With r2SCAN, we obtain for a single H atom inserted into amorphous TiSi (most favorable site in a single supercell, 1.86, 1.86, 1.90 and 1.91 Å from nearby Ti atoms, zero-point energy not included) (remark: not checked against measurements; a learned potential made the glass) a solution energy E_sol at the lowest-energy site (per atom, referenced to H2 gas) of -0.47 eV.
With r2SCAN, we obtain for a single H atom inserted into amorphous Ti60Ni40 (most favorable site in a single supercell, 1.88, 1.90, 1.92 and 1.93 Å from nearby Ti atoms, zero-point energy not included) (remark: this method missed its lab check on diffusion barriers; a learned potential made the glass) a solution energy E_sol at the lowest-energy site (per atom, referenced to H2 gas) of -0.77 eV.
Calculations on a single O atom inserted into amorphous Ir45Ta55 (most favorable site in a single supercell, 2.05, 2.07, 2.08 and 2.10 Å from nearby Ta atoms, zero-point energy not included) with r2SCAN (remark: not checked against measurements; a learned potential made the glass) yield a solution energy per atom at the energetically most favourable site, relative to spin-triplet O2(g) of -3.47 eV.
With PBEsol on rescaled r²SCAN geometries, we obtain for an extra C atom in amorphous WSi2 (in one cell, at the most stable site, with nearby atoms Si 1.96, W 2.07, W 2.09, W 2.11, W 2.11 Å away, without zero-point energy) (remark: not checked against measurements; a learned potential made the glass) a solution energy at the most stable site (per atom, from diamond) of 0.20 eV.